First-principles data

cubic ScAuSi (F4̄3m, #216)
functional: r²SCAN
shear modulus: 52 GPa
Young's modulus: 135 GPa